Formula; Case; Method; Remark; Log10 of the rate of crossing the barrier in s⁻¹ (from the gas at 1 Torr, per free site, 25 °C); Log10 of the rate of crossing the barrier in s⁻¹ (from the gas at 1 Torr, per free site, 250 °C); Log10 of the rate of crossing the barrier in s⁻¹ (from the gas at 1 Torr, per free site, 600 °C)
amorphous SiO2 with 4.1 F per nm²; etch step (*O)3SiF + FNO(g) → (*O)2SiF2 + *ONO (FNO breaking the Si-O back bond), at the Si that starts bonded to F at 1.56, O at 1.61, O at 1.62 and O at 1.64 Å, whose 1.64 Å bond breaks, 1.45 nm² cell; transition-state theory on RPBE//r2SCAN+rVV10; "r2SCAN+rVV10 missed its lab check on barriers; a lower path may exist; one patch of a glass that a learned potential made; one site of one small amorphous model; the surface is metastable, as it has a lower form"; -16.2; -8.7; -4.5